DFT results

1. HfF4 (amorphous), ligand transfer F* + Ga(CH3)3 → CH3* + GaF(CH3)2, which hands CH3 to a top Hf atom (originally bonded to 6 F), 1.39 nm² supercell: r2SCAN+rVV10 (remark: one site of one small amorphous model) r(C-Hf) at the TS, bond formed 2.29 Å, r(Ga-F) at the TS, bond formed 1.97 Å, r(Ga-C) at the TS, bond broken 2.57 Å, r(F-Hf) at the TS, bond broken 2.04 Å, lower bound on the imaginary frequency of the transition state 53 cm⁻¹